Computed values

Formula; Space group; Case; Functional; Remark; Result
AlCuPdPt; Fmmm, No. 69; -; r2SCAN+SOC; -; volume 14 Å3/atom
In3Mg2Y (100) surface; Cmmm, No. 65; 6.8 Å slab; PBEsol; -; surface energy 0.9 J/m²
Cu4In2Al2S6TeSe; P1; -; r2SCAN; -; effective mass of electrons 0.18 m0
Co3Mn4; R-3, No. 148; Cr atom occupying a Mn lattice site (Cr_Mn) (next to 6 Co and 2 Mn), on 1 of 16 sublattice sites; MACE-MPA-0 (machine-learned potential); -; substitution energy E_sub 0.3 eV
AuPd7; Fm-3m, No. 225; Co atom occupying a Pd lattice site (Co_Pd) (next to 2 Au and 10 Pd), on 1 of 28 sublattice sites; PBEsol; -; "density of electronic states g(E) within roughly 0.4 eV on either side of the Fermi level 1.464 states/eV per atom; DOS spin polarization near E_F -17.34 %; cell spin magnetic moment 9.017 μ_B; maximum atom-resolved spin moment 2.253 μ_B"
Li6P2Se5Te3; P1, No. 1; -; PBEsol; -; mean nearest-neighbor distance d_NN(Te) 2.467 Å
Be3Hg2Se3Te2; Cm, No. 8; -; PET-OMat-S (machine-learned potential); -; ΔH_f -0.4 eV atom⁻¹
Lu5OSn3; Fmmm, No. 69; -; r2SCAN; -; "lattice parameter a 11.29 Å; cell parameter along the b axis 11.29 Å; unit-cell parameter c 13.47 Å"
B2Pd13; P-1, No. 2; Ga atom occupying a B lattice site (Ga_B), on 1 of 4 sublattice sites; HSE06; -; density of electronic states g(E) within roughly 0.4 eV on either side of the Fermi level 0.609 states/eV per atom
AuMoV2; P4/mmm, No. 123; neutral vanadium-on-Au antisite, 32-site supercell; HSE06; -; density of electronic states g(E) within roughly 0.4 eV on either side of the Fermi level 0.785 states/eV per atom
Hf2ZrRhAu2Al3; Amm2; -; MACE-MPA-0 (machine-learned potential); -; bulk modulus B_0 141 GPa
Ga3Mg4Pt2 (110) surface; C2/m, No. 12; 8.1 Å slab; HSE06; -; vacuum work function 3.7 eV
manganese diantimonide (111) surface; Pa-3, No. 205; 11.2 Å slab; PBEsol; -; surface energy 0.8 J/m²
chromium aluminum carbide; R-3m, No. 166; Ga atom occupying an Al lattice site (Ga_Al), on 1 of 7 sublattice sites; PBEsol; doubtful: the average over energy may be far from the value at the Fermi level itself, and can even change the other way; DOS spin polarization near E_F -11.69 %
Ag8CaGe6Sc2Sr3; Fmm2, No. 42; -; PET-MAD-S 1.6 (machine-learned potential); -; volume 22 Å3/atom
CaMgS2 (001) surface; Cmcm, No. 63; 10.9 Å slab; rev-vdW-DF2; -; E_vac − E_CBM 2.4 eV